Calculated properties

When scheelite-type rubidium perrhenate is calculated with hybrid DFT (HSE06), the computed VBM–CBM gap is 5.78 eV.